Simulation summary

With DFT-LDA, we obtain for rhombohedral LaYAl2O6 (R32) (remark: doubtful) a hole effective mass (harmonic mean over directions) of 0.991 m₀.
Calculations on Mg2GaVP4 (I-4) (+1% biaxial strain in the (100) plane) with r2SCAN+D3(BJ)-ATM yield a calculated bandgap energy of 0.2 eV.